Calculated properties

Task: estimate the r2SCAN result for Mo2KSbO8 [P-1].
Answer: modulus of elasticity in shear 19 GPa and Young's modulus 47 GPa

Task: estimate the r2SCAN result for CsCl-type TmAu [Pm-3m].
Answer: modulus of elasticity in shear 38 GPa and Young's modulus 103 GPa

Q: What does PBEsol give for AlCu16Ba7O16 [I-42m]?
A: The modulus of elasticity in shear is 22 GPa and the Young's modulus is 61 GPa.

Task: estimate the r2SCAN+rVV10 result for Bi3AsTe6 [R3m].
Answer: modulus of elasticity in shear 19 GPa and Young's modulus 48 GPa